Computed values

| Crystal | System | Method | Remark | ¹⁷O quadrupolar coupling constant C_Q [MHz] | η$_{Q}$ |
|---|---|---|---|---|---|
| a-InGaZnO$_{4}$ obtained at a quenching rate of 3 K ps⁻¹ | O atom (bonded to 1 In and 3 Zn; to 1 In and 2 Zn without the defect; 2.68 Å from the defect) at interstitial H (charge -1; as H on metal; nearest metals Ga at 1.6 Å, In at 2.1 Å, Zn at 2.6 Å, Zn at 3.2 Å and Zn at 3.3 Å) | DFT-r2SCAN | such values missed their lab check; a learned potential made the glass; usually not the lowest form at this charge; includes a lasting rearrangement of the glass | 4.36 | 0.84 |